Calculations on a near-interface O vacancy in SiO₂/4H-SiC(112̄0) (a-SiO₂ side, 3.0 Å from interface 2, site with 2 Si nearest neighbors) with HSE06 hybrid DFT (remark: one site in one model; this method missed its lab check) yield a position of the +2/0 charge transition level relative to the valence-band maximum of 4H-SiC of 0.13 eV, an E_C − ε(+2/0) of 4H-SiC of 3.01 eV, a trap energy E_T − E_V for the +2/0 transition, with respect to the a-SiO₂ valence band of 2.30 eV and a separation between the amorphous SiO₂ conduction-band edge and the +2/0 trap level, E_C − E_t of 5.17 eV.